Within rSCAN, Hf3Zn2In (P4/mmm) (remark: doubtful: it includes the strain energy of another functional's geometry) is found to have a formation energy from the elements of -0.21 eV per atom.